Calculated properties

## (0001) LaF3, top La atom (originally bonded to 9 F) carrying 2 acac (the surface has 2 F fewer), 1.33 nm² surface cell
r2SCAN+rVV10 results
remark: a state may be metastable
Bader charge of the La atom: 2.38 e
total ligand charge from Bader analysis: -1.48 e
outward displacement of the La atom: 0.14 Å
bond length from the La atom to its nearest bonded surface atom: 2.39 Å
remaining back-bond count of the La atom to the surface: 7